compound & symmetry & system & functional & remark & result \\
\hline
CaYAsS & R3m & - & PET-OMAD-S (machine-learned potential) & - & lowest q = 0 optical phonon frequency ν_opt (minus sign if imaginary) 141.8 cm^-1 \\
AuCuAl2Se4 & I-4 & +1.12% shear strain between [100] and [001] & r2SCAN meta-GGA & without LO-TO splitting & top zone-centre optical mode 367 cm^-1 \\
O8 Pb6 Si1 & F-43m & - & r2SCAN meta-GGA & - & volume per atom 20 Å³ per atom \\
As1 Cd1 In1 S1 & R3m & uniaxial [0001] strain of -1.5% & r2SCAN meta-GGA & - & calculated band gap 0.6 eV \\
LiRuF6 & R-3 & - & GGA-PBEsol & without LO-TO splitting & top zone-centre optical mode 654 cm^-1 \\
LiNiH3 & Pm-3m & - & GGA-PBEsol & - & E_f -0.3 eV atom⁻¹ \\
C1 N3 Nb4 & Amm2 & - & SevenNet-l3i5 (machine-learned potential) & - & lowest q = 0 optical phonon frequency ν_opt (minus sign if imaginary) 166.3 cm^-1 \\
WPt4Al3 & P4/mmm & - & PET-OMat-S (machine-learned potential) & - & E_f -0.7 eV atom⁻¹ \\
Au3 Cs3 I3 K1 Rb2 & Cm & - & PET-MAD-S 1.6 (machine-learned potential) & - & G_H 5.34 GPa; Young's modulus (Voigt–Reuss–Hill average) 13.50 GPa; Poisson's ratio (Hill) 0.265; aggregate compressional wave velocity V_P 1.914 km/s; v_t (polycrystal) 1.082 km/s; Debye temperature from elastic constants 98.58 K \\
S3 Se1 W2 & Imm2 & at the lattice parameters of Sn2S3Se & mBEEF & - & density of states within about 0.4 eV of the Fermi energy 0.549 states/eV per atom \\
Ag8 Cu1 Ni1 & Cmmm & +1.5% (001) biaxial strain & EAM (force field) & without LO-TO splitting & top zone-centre optical mode 194 cm^-1 \\
Bi2 Ca1 O6 Sn1 & R3 & - & AM05 & - & calculated smallest direct gap 3.234 eV \\
Ag1 Al2 Li1 Se4 & I-4 & - & r2SCAN meta-GGA & - & hole effective mass m_h* harmonically averaged over directions 1.442 m_e; largest normal-mode wavenumber at the simulation cell's Brillouin-zone center 367.8 cm^-1 \\
C2 Nb3 & R3m & at the lattice parameters of Zr3C2 & HISS & - & density of states within about 0.2 eV of the Fermi energy 0.430 states/eV per atom \\
Ga1 N5 Sc4 & Immm & - & GGA-PBEsol & doubtful & static dielectric constant ε_0 69 \\
Ag2 Ba2 H2 Se1 Te1 & P4mm & - & DFT-LDA & - & calculated band gap 1.3 eV \\